Calculated properties

We ran r²SCAN on La₂MgZnS₅ (Cmc2₁) (remark: without LO-TO splitting) and found that its highest optical phonon frequency at Γ is 346 cm-1.
We ran r²SCAN on Zn₃TeO₆ (R3) (remark: without LO-TO splitting) and found that its highest optical phonon frequency at Γ is 697 cm-1.
When CeHf₇O₁₆ (P1) is calculated with r²SCAN (remark: without LO-TO splitting), the highest optical phonon frequency at Γ is 729 cm-1.
When CaCuF₄ (I4/mcm) is calculated with r²SCAN (remark: without LO-TO splitting), the highest optical phonon frequency at Γ is 509 cm-1.
When orthorhombic Cu₃Ge is calculated with r²SCAN (remark: without LO-TO splitting), the highest optical phonon frequency at Γ is 243 cm-1.
When Cs3InO3 (P21/c) is calculated with r²SCAN+rVV10 (remark: without LO-TO splitting), the highest optical phonon frequency at Γ is 570 cm-1.
We ran r²SCAN+rVV10 on BiCu₂InSe₄ (I4̄2m) (remark: without LO-TO splitting) and found that its highest optical phonon frequency at Γ is 207 cm-1.
We ran r²SCAN on Ho(CH3ON)2(HCO2)3 (C2) (remark: without LO-TO splitting) and found that its highest optical phonon frequency at Γ is 3549 cm-1.
When Y₂(CN₂)₃ (C2/m) is calculated with r²SCAN (remark: without LO-TO splitting), the highest optical phonon frequency at Γ is 2103 cm-1.
When Y3(BO3)S3 (P-1) is calculated with r²SCAN (remark: without LO-TO splitting), the highest optical phonon frequency at Γ is 1310 cm-1.
We ran r²SCAN+rVV10 on Ra₂MgCl₆ (P2₁/c) (remark: without LO-TO splitting) and found that its highest optical phonon frequency at Γ is 326 cm-1.
We ran r²SCAN on Pb₂O₃ (R3̄) (remark: without LO-TO splitting) and found that its highest optical phonon frequency at Γ is 557 cm-1.
When SrZnAsF (P4/nmm) is calculated with r²SCAN (remark: without LO-TO splitting), the highest optical phonon frequency at Γ is 296 cm-1.
When CrB-type ZrAl is calculated with r²SCAN (remark: without LO-TO splitting), the highest optical phonon frequency at Γ is 394 cm-1.
When ZnNiGaO₄ (C2/c) is calculated with r²SCAN+U (remark: without LO-TO splitting), the highest optical phonon frequency at Γ is 691 cm-1.
We ran r²SCAN+rVV10 on GeS₂ (Ibam) (remark: without LO-TO splitting) and found that its highest optical phonon frequency at Γ is 455 cm-1.